DFT results

Task: estimate the r²SCAN result for a free-standing [10-10] nanowire (d = 1.03 nm) of Pt2Al3 in P-3m1 (38 atoms/cell, cell formula Al22Pt16).
Answer: average bond length change upon relaxation from the ideal cut -1.2 % and greatest width of the nanowire between atomic centres 9.6 angstrom